Computed values

compound & space group & case & theory & remark & result \\
\hline
gaseous Pd(acac)2 & - & name: bis(acetylacetonato)palladium & G0W0@ωB97X-D3(BJ)//ωB97X-D3(BJ) & not checked against measurements & negative of the energy of occupied level 13 relative to vacuum, counted from the highest, degenerate levels grouped 13.1 eV; negative of the energy of occupied level 14 relative to vacuum, counted from the highest, degenerate levels grouped 13.5 eV; negative of the energy of occupied level 15 relative to vacuum, counted from the highest, degenerate levels grouped 13.7 eV; negative of the energy of occupied level 16 relative to vacuum, counted from the highest, degenerate levels grouped 14.2 eV; negative of the energy of occupied level 17 relative to vacuum, counted from the highest, degenerate levels grouped 14.3 eV; negative of the energy of occupied level 18 relative to vacuum, counted from the highest, degenerate levels grouped 14.3 eV \\
amorphous SrTiO3 & - & reaction Ti-O + HCl → Ti-Cl + H-O of one molecule with one Ti-O bond, at one 2.12 Å bond picked as typical, with the attacked Ti bonded to 5 O, and the leaving O to 2 Ti and 2 Sr at angles of 97°, 100° and 134° to the bond & r2SCAN+rVV10 & this method missed its lab check on reaction energies; a learned potential made the glass; other bonds change too; the search is unsure in glasses with a metal; the molecule falls apart with no barrier & E(product) − E(empty glass) − E(free molecule) -0.25 eV \\
monolayer PbGeSSe adopting the SnS structure, with Ge and Se located above Pb and S & - & single-domain polarization reversal in a frozen cell, reaction coordinate s = path length in all-atom coordinates & r2SCAN+rVV10 & not checked against measurements & relative energy at path length s = 0.09 Å (initial state taken as zero) 9.2 meV per 4-atom cell; relative energy at path length s = 0.17 Å (initial state taken as zero) 27.5 meV per 4-atom cell; relative energy at path length s = 0.28 Å (initial state taken as zero) 57.9 meV per 4-atom cell; relative energy at path length s = 0.37 Å (initial state taken as zero) 77.2 meV per 4-atom cell; relative energy at path length s = 0.47 Å (initial state taken as zero) 86.1 meV per 4-atom cell; relative energy at path length s = 0.61 Å (initial state taken as zero) 70.8 meV per 4-atom cell \\
MoCl$_5$ adsorbed on hydroxylated bixbyite Y$_2$O$_3$(111) with 3.1 × 10¹⁴ bridging OH per cm² & - & 0.52 intact molecules per nm² & r2SCAN+rVV10 & at best metastable, as a reacted form is lower in r2SCAN+rVV10; a bond of the surface opens & shortest adsorbate–surface Cl–Y distance 2.79 Å; shortest adsorbate–surface Mo–O distance 1.79 Å; shortest H···Cl hydrogen-bond distance (surface O-H donor) 2.35 Å; maximum change in Mo–Cl bond length upon adsorption 0.288 Å \\
h-BN & P63/mmc & N on B's site next to a vacancy of B, at the measured lattice, charge +1, spin 1, about C2v symmetry, nucleus: N with 1 N at 1.39 Å and 2 B at 1.47 to 1.48 Å, 1.39 Å from the atom with the most spin, mean of 2 alike & HSE & - & a$_{iso}$(¹⁴N) -0.41 MHz; dipolar hyperfine coupling T of ¹⁴N (A∥ = A$_{iso}$ + 2T) 2.66 MHz; e²Qq/h (¹⁴N) 3.81 MHz; η$_Q$ 0.26; site spin magnetisation (Voronoi-cell integration) 0.093 electrons; atomic p spin population ρ$_p$ (PAW sphere) 0.050 electrons \\
TS1 for Al–As cleavage by HCl in the AlAs cluster model AlCl2(H2O)-AsH2 in aqueous solution & - & 3 further explicit waters, etchant at 1 mol/L, its parts already together, a path on which the metal first binds the new group; at this point: H transfer & B3LYP-D4/C-PCM & - & distance between the central Al and the leaving As 2.449 Å; magnitude of the imaginary wavenumber 1072 cm^-1 \\
SiO$_2$ (amorphous) with 2.1 × 10¹⁴ OSiMe3/cm² and 2.1 × 10¹⁴ OH/cm² & - & etch step (*O)3Si(OSi(CH3)3) + H2O(g) → (*O)3Si(OH) + Si(CH3)3(OH)(g) (H2O replacing OSi(CH3)3), Si center with Si-O distances of 1.59, 1.61, 1.65 and 1.65 Å before reaction, 1.59 Å bond cleaved, 1.45 nm² simulation cell & r2SCAN+rVV10 & one patch of a glass that a learned potential made; one site of one small amorphous model & zero-point contribution to the activation barrier measured from the adsorbed reactant -0.08 eV; zero-point correction to the barrier measured from the separated reactants 0.00 eV; ZPE(adsorbed reactant state) − ZPE(separated reactants) 0.07 eV; zero-point contribution to ΔE$_{rxn}$ from separated reactants to separated products 0.07 eV \\
Bi at the Σ7 (321)[-111] symmetric tilt grain boundary in bcc Mo & - & substituting for Mo 2.3 Å from the boundary plane, one solute atom per 0.93 nm² & r²SCAN & this method missed its lab check & solute segregation energy, referenced to a substitutional site in bulk Mo (negative values favour segregation) -1.06 eV \\
(111) face of bare rhodium & - & ordered monolayer of the phosphonic acid C4H11O3P (R-PO(OH)2 → RPO3* + H2, R = butyl), areal density 4.6 nm⁻², 2-molecule supercell & optB88-vdW on rev-vdW-DF2 geometries & not checked against measurements; noisy by about 0.05 eV & bare-surface work function Φ$_0$ 5.46 eV \\
isolated Cr adatom on TiN(111) with O adsorbed at full coverage on the would-be N sites of the next layer & - & - & transition-state theory on RPBE with r2SCAN+rVV10's prefactor & the same calculation in r2SCAN+rVV10 missed its lab check on barriers; an idealized termination & adatom hop rate per path along the easy diffusion direction at 25 °C 8.2e+09 s⁻¹; adatom hop rate per path along the easy diffusion direction at 100 °C 2.5e+10 s⁻¹; adatom hop rate per path along the easy diffusion direction at 250 °C 8.9e+10 s⁻¹ \\
gas-phase reaction Hf(N(CH3)2)3Cp + cyclo[OSiH2OSiH2] → Hf(OSiH2OSiH2(cyclo[CHCHCHCHCH]))(N(CH3)2)3 & - & second reactant: a molecular model of a siloxane ring of two Si; surface modeled: silica & PBE0-D3(BJ)//ωB97X-D3(BJ) & not checked against measurements & enthalpy of reaction at 298 K -81.9 kJ/mol \\
reaction Ti(CH3)2Cp2(g) + SiHCl3(g) + 5 H2(g) → TiSi(s) + 6 C2H4(g) + 3 HCl(g) & - & - & RPBE//rev-vdW-DF2 & this method missed its lab check, putting depositions too far uphill & reaction energy from total electronic energies 1.88 eV; reaction Gibbs energy at 200 °C with all gaseous species at partial pressures of 1 bar 0.21 eV; reaction Gibbs energy at 300 °C with all gaseous species at partial pressures of 1 bar -0.23 eV; reaction Gibbs energy at 400 °C with all gaseous species at partial pressures of 1 bar -0.64 eV \\